Computed values

We ran r²SCAN+rVV10 on As substituting for O (6-fold site) in BaSrTi2O6 in R3m (1 in 18) and found that its substitution energy E<sub>sub</sub> is 8.19 eV. We ran MACE-MPA-0 (machine-learned potential) on Ga<sub>Ti</sub> in orthorhombic O6 Si2 Ti1 in #21 (1 in 4) and found that its substitution energy E<sub>sub</sub> is 5.45 eV.